First-principles data

Calculations on HgZn3Se4 (mercury zinc selenide) (No. 38) with PET-OMAD-S (machine-learned potential) yield a V/N of 23.9 Å3/atom.